Computed values

* delta-WN (112̄0) (space group P6̄m2), thickness t = 7.2 Å: DFT (PBE) specific surface energy 1.77 J m⁻²